Calculated properties

Task: estimate the r2SCAN+rVV10 result for NbCl5 adsorbed on the clean NiAl(110) surface (associative (non-dissociative) adsorption at 1.08 nm⁻²).
Answer: shortest bond from adsorbate Nb to surface Ni 2.47 Å, shortest bond from adsorbate Cl to surface Al 2.32 Å and largest change in Nb-Cl bond length on adsorption 0.260 Å